Calculated properties

optB88-vdW gives the neutral Mo vacancy (VMo) (site 2 of 2) in NbMo2Se2Te4 in P3m1 (36-atom cell) (remark: doubtful: the cells may differ in a second way, such as a distortion that only some of them made, so their differences needn't come from the stated change) a mean density of states in a window of roughly ±0.4 eV centred on EF of 0.543 states/eV per atom.
AM05 predicts that Ag substituting for Au (AgAu) in BaMgAu2Ga in I-4m2 (1 in 10) has a mean density of states in a window of roughly ±0.4 eV centred on EF of 0.517 states/eV per atom.
HSE06 gives the neutral Ba vacancy (VBa) (8-fold site) in Ba3CrO5 in I4/mcm (36-atom cell) a calculated energy of the lowest unoccupied state relative to the highest occupied state of 1.133 eV, a net spin magnetisation per cell of 6 μB and a max. atomic spin moment ms of 1.589 μB.
vdW-DF-cx gives Y2Pt4Al3Ge in P-4m2 a mean density of states in a window of roughly ±0.4 eV centred on EF of 0.462 states/eV per atom.
HISS gives the (010) surface plane of ScCoP in Pnma (7.4 Å film) an electron affinity of 3.54 eV.
r2SCAN gives Sr substituting for Ca (SrCa) in triclinic CaGe2O5 (1 in 4) a calculated widest band gap in the vicinity of the Fermi level of 3.385 eV and a calculated energy of the lowest unoccupied state relative to the highest occupied state of 3.385 eV.
MACE-MPA-0 (machine-learned potential) predicts that the (11-20) surface plane of Mo3Ru2Ni in P-6m2 (4.1 Å film) has a γ_surf of 2.53 J m⁻².
OFR2 predicts that Ir substituting for Nb (IrNb) (site 1 of 3) in niobium diselenide in P-6m2 (1 in 12) has a mean density of states in a window of roughly ±0.4 eV centred on EF of 0.690 states/eV per atom.
OFR2 predicts that In substituting for Zn (InZn) (site 1 of 2) in Mg8LaZn4 in I4/mmm (1 in 16) (remark: doubtful) has a mean density of states in a window of roughly ±0.4 eV centred on EF of 0.326 states/eV per atom.
HSE06 gives the (110) surface plane of Mg5AgIn4 in P4/mmm (4.6 Å film) a calculated bandgap energy of 0.00 eV.
HISS predicts that the (100) surface plane of ScCuSSe in C2/m (6.2 Å film) (remark: doubtful: it includes the strain energy of another functional's geometry) has a γ_surf of 0.33 J m⁻².
r2SCAN gives barium hexafluoroiridate(IV) in R-3m a lattice parameter a of 7.494 Å and a c-axis lattice parameter of 7.252 Å.
HSE06 predicts that the (10-10) surface of Ru3CuAl2 in P-3m1 (14.5 Å film) has a calculated bandgap energy of 0.00 eV.
r²SCAN+rVV10 predicts that La3MnAlS7 in P6_3 (remark: not the ground state) has a calculated widest band gap in the vicinity of the Fermi level of 1.441 eV and a calculated energy of the lowest unoccupied state relative to the highest occupied state of 1.441 eV.
LDA gives the (11-20) surface plane of CaNbB4 in P6/mmm (4.6 Å film) (remark: doubtful: it includes the strain energy of another functional's geometry) a γ_surf of 3.08 J m⁻².
r2SCAN predicts that Hf substituting for Zr (3-fold site) in ZrWN2 in P-6 (16.7% Hf) (remark: doubtful: two programs disagree under PBEsol) has an average bond length at the dopant site (3 nearest neighbors) of 2.101 Å.
PBEsol+U predicts that LaMnSbO6 in P312 has a max. atomic spin moment ms of 2.694 μB.
r2SCAN gives O substituting for N (ON) (next to 5 Al and 1 Ga) in Ga2Al5N7 in C2/m (3.57% O) a lattice parameter a of 9.185 Å, a lattice constant b of 4.095 Å, a c-axis lattice parameter of 6.515 Å, an average bond length at the dopant site (6 nearest neighbors) of 2.119 Å and a ΔV/V (per-atom volumes) of 1.079 %.
MACE-MPA-0 (machine-learned potential) predicts that the (001) surface of IrCo8 in I4/mmm (7.0 Å film) has a γ_surf of 2.56 J m⁻².
optB88-vdW gives a 2D form of HfTaSnSe6 in Cm (1 layer) a work function of 5.42 eV.
HSE06 gives gallium vanadate in C2/m a minimum atomic pair distance r_min of 1.621 Å.
OFR2 predicts that Sb substituting for S (site 2 of 3) in Ta3MoS6Se2 in Imm2 (1 in 12) has a mean density of states in a window of roughly ±0.4 eV centred on EF of 0.548 states/eV per atom.
MVS gives a (100) film of Pt2AgZn2 (about 7 Å thick (on the ordered crystal's own axes)) a mean density of states in a window of roughly ±0.2 eV centred on EF of 0.288 states/eV per atom.
MACE-MPA-0 (machine-learned potential) predicts that Sn substituting for Se (SnSe) in wurtzite zinc selenide in P6_3mc (1 in 18) has a substitution energy of 3.06 eV.
PBEsol gives In substituting for Sn (InSn) (next to 1 S, 3 Se and 2 Te) in ordered SnS0.5SeTe0.5 in Imm2 (1 in 12) a mean density of states in a window of roughly ±0.4 eV centred on EF of 0.219 states/eV per atom.
rev-vdW-DF2 predicts that the (110) surface plane of CuAl8 in I4/mmm (11.9 Å film) (remark: doubtful: it includes the strain energy of another functional's geometry) has a γ_surf of 1.03 J m⁻².
r2SCAN predicts that the (10-10) surface plane of BaRh2In in R-3m (8.0 Å film) has a mean density of states in a window of roughly ±0.2 eV centred on EF of 0.574 states/eV per atom.
r²SCAN+rVV10 gives a neutral Li interstitial in ZrSnPt2S8 in P3m1 (36-atom cell, from the pure elements) a ΔEf of -1.81 eV.
PBEsol gives Nb2FeB2 in P4/mbm a magnetization M of 0.34 μ_B/atom.
PBEsol gives Ti substituting for Au (TiAu) in NbAu2 in P6/mmm (1 in 18) (remark: doubtful) a net spin magnetisation per cell of 1.071 μB.
PBEsol predicts that Si substituting for In (SiIn) (site 3 of 3) in Pt3In2 in P6_3/mmc (1 in 16) has a substitution energy of -0.07 eV.
HISS predicts that the (11-20) surface of ZrAuGa in P-6m2 (8.7 Å film) has a mean density of states in a window of roughly ±0.2 eV centred on EF of 0.385 states/eV per atom.